LDA gives RbSrMg4 [F-43m, No. 216] a V/N of 31 A^3/atom. HSE06 predicts that Mg4Zn2Te3S3 [P1] has a theoretical energy band gap of 2.7 eV. HISS predicts that KRbLaYTe4 [P2/m, No. 10] has a V/N of 39 A^3/atom. r2SCAN predicts that MgZnGeS4 [I-4] (-2.4% uniaxial strain along [110]) has a theoretical min. direct gap of 2.833 eV.